{"formula": "Ta2VC3", "sg": "Immm", "case": "(010)-oriented surface, 8.7 Å thick film", "xc": "DFT-PBEsol", "density of states N(E) averaged over approximately EF ± 0.2 eV [states/eV per atom]": 0.377}
{"formula": "rutile VO2", "sg": "P42/mnm", "case": "(100) surface, 4.5 Å film", "xc": "DFT-PBEsol", "density of states N(E) averaged over approximately EF ± 0.2 eV [states/eV per atom]": 0.395, "spin polarisation in the vicinity of the Fermi level [%]": 97.67, "maximum local spin moment [μ_B]": 0.764}